Simulation summary

compound, space group, method, remark, mixing energy relative to Sc2GeSe and Sc2SnSe in the R-3m structure [meV atom⁻¹]
Sc4SnGeSe2, "P2/m, no. 10", DFT-LDA, doubtful: it includes the strain energy of another functional's geometry, 19.89